Computed values

With r2SCAN shifted to the HSE06 gap, we obtain for Cs4UO5 [#87] a refractive index n (λ → ∞) of 1.84, a high-frequency relative permittivity of 3.39, an index of refraction at 589 nm of 1.88, a long-wavelength Δn of 0.029, a birefringence (λ = 589 nm) of 0.018 and a constringence of 30.
Calculations on Rb6AgF8 [#2] with HSE06 yield a computed E_gap of 2.91 eV.